First-principles data

compound  space group  functional  net magnetic moment μ [μB per atom]
Co3Ge  Fm-3m, #225  HSE03  1.14
W3MoCu2Co10  P4/mmm  DFT-PBEsol  0.14